First-principles data

formula	symmetry	system	functional	remark	net magnetic moment μ [μB/atom]
trigonal CrNiSe2	P-3m1	-	HSE06 hybrid DFT	-	0.50
Nb2ZrTiO8	Pmm2	-	DFT (PBEsol)	doubtful	0.16
Mn2Fe3	Fmmm	-3.6% biaxial strain in the (001) plane, other dimensions held	optB88-vdW	-	1.43
tetragonal SnVGe2	P-4m2	cell parameters taken from SnSiGe2	HSE03	-	0.25